First-principles data

Crystal & Symmetry & Case & Functional & Density of states within about 0.2 eV of the Fermi energy [states/eV per atom] & Mean Fermi velocity ⟨v$_{F}$⟩ [10⁵ m/s] \\
\hline
AgLa$_{2}$C & R$\bar{3}$m, No. 166 & on the lattice of Y2AgC & r2SCAN+SOC & 0.700 & 3.059 \\